First-principles data

α-cristobalite SiO2(101) with 4.9 single Si-OH groups per nm², reaction O-MoCl4* + GeH4 → O-MoHCl3* + GeH3Cl (ligand swap with a co-reactant; following O-H* + MoCl5 → O-MoCl4* + HCl; the grafted Mo is bonded to one O of the surface), periodic surface cell, 1.63 nm² by RPBE//r2SCAN+rVV10 (remark: not checked against measurements) → E_ads of the unreacted molecule (negative = bound) 0.25 eV, energy of reaction between isolated reactants and isolated products 0.16 eV, reaction energy ΔE, separated reactants → adsorbed products (before desorption) 0.43 eV, desorption energy of the gaseous product -0.27 eV
clean Si(001)-2×1, calculated in a cell of four dimers, reaction SiH3CH3(g) → SiH2CH3* + H* (dissociative adsorption) at the two atoms of one dimer (bare Si and bare Si), periodic surface cell, 1.18 nm² by HSE06-D3(BJ)//r2SCAN+rVV10 (remark: not checked against measurements) → E_ads of the unreacted molecule (negative = bound) -0.73 eV, reaction energy relative to the separated reactants -2.43 eV
hydroxylated monoclinic HfO2(001), with 7.6 bridging OH per nm², reaction O-H* + Hf(NEtMe)4 → O-Hf(NEtMe)3* + HNEtMe (first ligand exchange), 1.06 nm² cell by ωB97M-V//r2SCAN+rVV10 (remark: not checked against measurements; crowded by its periodic images) → E_ads of the unreacted molecule (negative = bound) -2.67 eV
β-ZrF4(100) bearing one additional ZrF4 unit, ligand transfer F* + SiCl2(CH3)2 → Cl* + SiFCl(CH3)2, which hands Cl to the added Zr atom (originally bonded to 6 F), 1.54 nm^2 surface supercell by ωB97M-V//r2SCAN+rVV10 (remark: not checked against measurements) → adsorption energy E_ads prior to reaction, with negative values for exothermic adsorption -0.66 eV, E_rxn, isolated reactants to isolated products 0.02 eV, reaction energy before product desorption, relative to the separated reactants -0.90 eV, product desorption energy 0.92 eV, reaction energy from the separated reactants to the separated products, in the surface's lowest form found -0.17 eV
bare anatase TiO2(101), etch step *TiF + HF(g) → *TiF-F + H (on 1 O) (HF splitting its H-F bond; once the site has reacted with 1 HF), 1.16 nm² cell by rev-vdW-DF2//r2SCAN+rVV10 (remark: not checked against measurements) → adsorption energy E_ads prior to reaction, with negative values for exothermic adsorption -0.68 eV, reaction energy from the separated reactants to the product 0.17 eV
GaN(0001), with OH on three in four of the top Ga atoms and H2O on the rest, reaction O-H* + HfCl4 → O-HfCl3* + HCl (first ligand exchange), periodic surface cell, 1.05 nm² by r2SCAN+rVV10 (remark: not checked against measurements; other bonds change too; the polar slab has an unscreened field) → E_ads of the unreacted molecule (negative = bound) -2.25 eV, energy of reaction between isolated reactants and isolated products -1.44 eV, reaction energy ΔE, separated reactants → adsorbed products (before desorption) -1.75 eV, desorption energy of the gaseous product 0.31 eV
MgCl2 (10-14), ligand transfer Cl* + Hacac → acac* + HCl, which hands acac to a top Mg atom (originally bonded to 5 Cl), 1.56 nm^2 surface supercell by rev-vdW-DF2//r2SCAN+rVV10 (remark: not checked against measurements) → adsorption energy E_ads prior to reaction, with negative values for exothermic adsorption -1.14 eV, E_rxn, isolated reactants to isolated products -0.09 eV, reaction energy before product desorption, relative to the separated reactants 0.21 eV
amorphous InGaZnO4 with 6.9 OH per nm², reaction O-SiHCl2* + H2O → O-SiHCl(OH)* + HCl (co-reactant's ligand exchange; following O-H* + SiHCl3 → O-SiHCl2* + HCl; the grafted Si is bonded to one O of the surface), 1.16 nm² cell by ωB97M-V//r2SCAN+rVV10 (remark: not checked against measurements; one patch of a glass that a learned potential made) → E_ads of the unreacted molecule (negative = bound) -0.72 eV, energy of reaction between isolated reactants and isolated products -0.16 eV, reaction energy for the lowest-energy site found, between separated reactants and separated products -0.34 eV, reaction energy ΔE, separated reactants → adsorbed products (before desorption) -0.20 eV, desorption energy of the gaseous product 0.04 eV
hydroxylated hexagonal La2O3(0001) surface with 10.0 OH/nm², reaction O-H* + Hf(NMe2)4 → O-Hf(NMe2)3* + HNMe2 (first ligand exchange), periodic surface cell, 1.20 nm² by RPBE//r2SCAN+rVV10 (remark: not checked against measurements) → E_ads of the unreacted molecule (negative = bound) 1.38 eV, energy of reaction between isolated reactants and isolated products -0.12 eV, reaction energy for the lowest-energy site found, between separated reactants and separated products -0.54 eV, reaction energy ΔE, separated reactants → adsorbed products (before desorption) 0.51 eV, desorption energy of the gaseous product -0.63 eV
clean Ge(001)-2×1, reaction PH3(g) → PH2* + H* (dissociative adsorption; PH2 goes to the Ge atom and H to the Sn atom) at neighbouring atoms of two dimers in one row (bare Ge and bare Sn), 2.56 nm² cell by r2SCAN+rVV10 (remark: not checked against measurements) → E_ads of the unreacted molecule (negative = bound) -1.02 eV, reaction energy relative to the separated reactants -0.94 eV
fluorinated β-Ga2O3(010), with 11.6 F per nm², ligand transfer F* + AlCl2(CH3) → Cl* + AlFCl(CH3), which hands Cl to a top Ga atom (originally bonded to 3 F and 2 O), 1.37 nm² cell by ωB97M-V//r2SCAN+rVV10 (remark: not checked against measurements; the surface is metastable, as it has a lower form) → adsorption energy E_ads prior to reaction, with negative values for exothermic adsorption -2.55 eV, E_rxn, isolated reactants to isolated products -0.63 eV, reaction energy before product desorption, relative to the separated reactants -2.54 eV, product desorption energy 1.92 eV
hydroxylated m-ZrO2(-111), OH_br density = 4.5 nm⁻² (br = bridging), reaction O-HfCl3* + H2O → O-HfCl2(OH)* + HCl (co-reactant's ligand exchange; following O-H* + HfCl4 → O-HfCl3* + HCl; the grafted Hf is bonded to two O and one OH of the surface), periodic surface cell, 1.33 nm² by HSE06-D3(BJ)//r2SCAN+rVV10 (remark: not checked against measurements) → E_ads of the unreacted molecule (negative = bound) -1.36 eV, energy of reaction between isolated reactants and isolated products 0.57 eV, reaction energy for the lowest-energy site found, between separated reactants and separated products 0.16 eV
otherwise H-covered Si0.75Ge0.25(001)-2×1, strained to the lattice of Si (−1.0%), reaction Ge2H6(g) → GeH3* + GeH3* (dissociative adsorption) at the two atoms of one dimer (bare Ge and bare Ge), 2.36 nm² cell by RPBE//r2SCAN+rVV10 (remark: not checked against measurements; one random arrangement of the alloy) → E_ads of the unreacted molecule (negative = bound) 0.26 eV, energy change from the separated reactants to the product, at the best site located -1.27 eV
clean Co(0001) slab, etch step CCl4(g) → CCl3 (on 2 Co) + Cl (on 3 Co), where the CCl3 is held only through its Cl, with no bond from its C to the surface (CCl4 breaking its C-Cl bond), 0.84 nm^2 surface supercell by RPBE//r2SCAN+rVV10 (remark: not checked against measurements) → adsorption energy E_ads prior to reaction, with negative values for exothermic adsorption 0.57 eV
Si0.5Ge0.5(100)-(2×1), with one Cl on each dimer atom, etch step (*Ge)(*GeCl)(*Si)SiCl + HCl(g) → (*GeCl)(*Si)SiCl2 + *GeH (HCl breaking the Si-Ge back bond), 1.22 nm² cell by ωB97M-V//r2SCAN+rVV10 (remark: not checked against measurements; one random arrangement of the alloy) → adsorption energy E_ads prior to reaction, with negative values for exothermic adsorption -0.16 eV, reaction energy from the separated reactants to the product 0.14 eV
H-covered Ge(111), reaction BCl3(g) + H* → BCl2* + HCl(g) (exchange with a surface group; the two bonds swap partners) at a surface Ge atom, 1.25 nm² cell by rev-vdW-DF2//r2SCAN+rVV10 (remark: not checked against measurements) → E_ads of the unreacted molecule (negative = bound) -0.22 eV, energy of reaction between isolated reactants and isolated products 0.51 eV, reaction energy ΔE, separated reactants → adsorbed products (before desorption) 0.36 eV, desorption energy of the gaseous product 0.16 eV
amorphous Al2O3 surface bearing 7.2 OH per square nanometre, etch step *Al + *OH + HCl(g) → *Al-Cl + H2O(g) (HCl turning OH into H2O), 1.11 nm^2 surface supercell by RPBE//r2SCAN+rVV10 (remark: not checked against measurements; one patch of a glass that a learned potential made; other bonds change too; the surface is metastable, as it has a lower form) → adsorption energy E_ads prior to reaction, with negative values for exothermic adsorption -0.10 eV
clean β-Si3N4(10-10) surface, etch step CH3Cl(g) → CH3 (on 1 N) + Cl (on 1 Si), with the surface's N-Si parted (CH3Cl breaking its C-Cl bond), supercell cross-section 1.32 nm² by HSE06-D3(BJ)//r2SCAN+rVV10 (remark: not checked against measurements) → adsorption energy ΔE_ads of the unreacted species (more negative = more strongly bound) -1.26 eV, reaction energy from separated reactants to product -4.31 eV
adsorbate-free InP(110), reaction H2O(g) → OH* + H* (dissociative adsorption; OH goes to the In atom and H to the P atom) at two top atoms that surface each other across a trough (bare In and bare P), slab area 1.47 nm² per cell by RPBE//r2SCAN+rVV10 (remark: not checked against measurements) → binding energy of the reactant to the surface (negative if bound) -0.48 eV, reaction energy relative to the separated reactants 0.17 eV
otherwise H-covered 4H-SiC(0001) with bilayer steps, reaction C3H8(g) → CH(CH3)2* + H* (dissociative adsorption; CH(CH3)2 goes to the Si atom and H to the C atom) at an atom of a step's edge and the lower terrace's nearest (bare C and bare Si), 2.62 nm² cell by RPBE//r2SCAN+rVV10 (remark: not checked against measurements) → E_ads of the unreacted molecule (negative = bound) 0.18 eV, reaction energy relative to the separated reactants -1.07 eV
H-covered AlN(000-1), reaction Ga(C2H5)3(g) + H* → Ga(C2H5)2* + C2H6(g) (exchange with a surface group; the molecule's C atom bonds to the surface group's H atom, and the rest of the molecule stays on the surface) at a surface N atom, H on three top atoms in four, 1.00 nm² cell by HSE06-D3(BJ)//r2SCAN+rVV10 (remark: not checked against measurements) → E_ads of the unreacted molecule (negative = bound) -2.04 eV, energy of reaction between isolated reactants and isolated products -1.35 eV, reaction energy ΔE, separated reactants → adsorbed products (before desorption) -1.71 eV, desorption energy of the gaseous product 0.37 eV
zinc-blende ZnS(110), with one H2S for each top Zn, a third of them split into SH and H, reaction S-H* + HfCl4 → S-HfCl3* + HCl (first ligand exchange), 1.22 nm² cell by HSE06-D3(BJ)//r2SCAN+rVV10 (remark: not checked against measurements) → E_ads of the unreacted molecule (negative = bound) -1.26 eV, energy of reaction between isolated reactants and isolated products -0.34 eV, reaction energy for the lowest-energy site found, between separated reactants and separated products -0.75 eV, reaction energy ΔE, separated reactants → adsorbed products (before desorption) -0.56 eV, desorption energy of the gaseous product 0.22 eV
TiN(111), with a full layer of O in the places of the next N, and H on one O in three, reaction O-H* + MoO2Cl2 → O-MoO2Cl* + HCl (first ligand exchange), periodic surface cell, 0.93 nm² by rev-vdW-DF2//r2SCAN+rVV10 (remark: not checked against measurements; the path was followed in a higher electronic state) → E_ads of the unreacted molecule (negative = bound) -0.96 eV
LaF3 (0001), ligand transfer F* + TiCl4 → Cl* + TiFCl3, which hands Cl to a top La atom (originally bonded to 9 F), 1.33 nm^2 surface supercell by RPBE//r2SCAN+rVV10 (remark: not checked against measurements) → adsorption energy E_ads prior to reaction, with negative values for exothermic adsorption 0.19 eV